Mo1 Ni6 Pd1 (space group P4/mmm, no. 123) by r2SCAN -> normalized volume derivative of the magnetic moment, (V/M)(dM/dV) 4.39, B 222 GPa
C11H7N (space group P2_1, no. 4) by r2SCAN+rVV10 -> heat of formation 0.1 eV/atom
Au6 Rb4 S5 (space group P-62c, no. 190) by r2SCAN+rVV10 shifted to the HSE06 gap -> n(0) 2.28, electronic contribution to the dielectric constant 5.18, index of refraction n for 589 nm light 2.42, static electronic birefringence 0.111, birefringence at a wavelength of 589 nm 0.157, direct optical absorption onset E_onset at 1 μm⁻¹ 3.02 eV
Al8 Hf2 Pd1 (space group P4/mmm, no. 123) by r2SCAN -> n(Hf 5d) per atom summed over filled states 3.5, barycentre of the filled part of the Hf 5d band referenced to the Fermi energy -2.95 eV, n(Pd 4d) per atom summed over filled states 9.3, barycentre of the filled part of the Pd 4d band referenced to the Fermi energy -5.26 eV, n(Al 3p) per atom summed over filled states 2.1, barycentre of the filled part of the Al 3p band referenced to the Fermi energy -4.18 eV